Computed values

Ba8Al10O5(BO3)12 in P-1, (001) surface, ending in 2 Ba over O6B by r²SCAN -> surface energy 0.63 J/m2
FeSi-type manganese silicide (100), outermost layer MnSi, subsurface MnSi by r²SCAN -> surface energy 1.86 J/m2
bcc caesium (211), outermost layer Cs, subsurface Cs by r²SCAN -> surface energy 0.08 J/m2
orthorhombic SiS2 in Ibam, (010) surface, ending in S over Si by r2SCAN+rVV10 -> surface energy 0.11 J/m2
rhombohedral chromium sesquiselenide (10-10) in R-3, outermost layer Cr2Se3, subsurface Cr2Se3 by r²SCAN -> surface energy 0.87 J/m2
SrGa2(P2O7)2 in P-1, (112) surface, ending in O over half a plane of O and O by r²SCAN -> surface energy 0.82 J/m2
C11H18CdO10 (100) in P-1, outermost layer O, subsurface H (out of CH2O), O, CH (out of CH2O), HO (out of CH2O), CHO (out of CH2O) and H by r2SCAN+rVV10 -> surface energy 0.32 J/m2
AlScTe3 (010) in Ama2, outermost layer Te, subsurface Te and Al by r2SCAN+rVV10 -> surface energy 0.08 J/m2
BiY2Sb (10-11) in R-3m, outermost layer a half-occupied layer of Bi, subsurface Y by r2SCAN+rVV10 -> surface energy 1.21 J/m2
Ti4CN3 (01-18) in R-3m, outermost layer Ti4CN3, subsurface Ti4CN3 by r²SCAN -> surface energy 1.57 J/m2
HfY2O5 (110) in Cmcm, outermost layer 2 O, subsurface O by r²SCAN -> surface energy 0.90 J/m2
Ni4Sr3Li3N4 (001) in Immm, outermost layer Sr, subsurface LiNi2N2 by r²SCAN -> surface energy 0.72 J/m2